DFT results

## monoclinic BiAgSrSe₃ in #11
HISS+SOC results
theoretical VBM–CBM gap: 1.1 eV

## cubic Al₁₆Pt₇Ti₆ in #225, nickel dopant on a platinum site (site 1 of 2), 1/7 substitution
optB86b-vdW results
density of states N(E) averaged over approximately EF ± 0.4 eV: 0.367 states/eV per atom

## tetragonal NbTiSc₂Ge₂ in #115, yttrium dopant on a scandium site, 1/8 substitution
DFT-HSE06 results
remark: doubtful: it includes the strain energy of another functional's geometry
substitutional energy: 0.2 eV

## tetragonal Ga₄CuY₅(1 0 1) slab in #123, d_slab = 6.8 Å
DFT-PBEsol results
density of states N(E) averaged over approximately EF ± 0.2 eV: 0.862 states/eV per atom

## monoclinic Pt₃SrP in #12
DFT-HSE06 results
density of states N(E) averaged over approximately EF ± 0.4 eV: 0.322 states/eV per atom

## rhombohedral W₃V₂Ti₂(10-11) slab in #166, d_slab = 3.7 Å
DFT-HSE06 results
density of states N(E) averaged over approximately EF ± 0.2 eV: 1.191 states/eV per atom

## double perovskite NiMnSc₂O₆
r2SCAN+rVV10 results
remark: not the ground state
highest spin magnetic moment among all atomic sites: 2.662 μB

## tetragonal ordered W₁.₅Mo₀.₅Cr(1 1 0) slab in #123, d_slab = 8.6 Å
DFT-HSE06 results
remark: doubtful: it includes the strain energy of another functional's geometry
specific surface energy: 3.7 J/m2

## trigonal Ga₆P₃AsSb₂ in #156, neutral gallium vacancy (site 4 of 6), 36-atom simulation cell
DFT-r2SCAN results
remark: doubtful: the moment doesn't fit the electron count, so bands are partly filled on this k-mesh
net μ_spin per cell: 1.738 μB
highest spin magnetic moment among all atomic sites: 0.229 μB

## rhombohedral In₄Rh₂Ir(10-11) slab in #166, d_slab = 3.8 Å
r2SCAN+SOC results
remark: doubtful: it includes the strain energy of another functional's geometry
specific surface energy: 1.3 J/m2

## orthorhombic Ca₅SbP₂ in #69, tellurium dopant on a phosphorus site, 1/8 substitution
DFT (LDA) results
density of states N(E) averaged over approximately EF ± 0.4 eV: 0.303 states/eV per atom

## monoclinic Tl₃SeF(0 1 0) slab in #11, d_slab = 4.2 Å
AM05 results
conduction band minimum below the vacuum level: 1.9 eV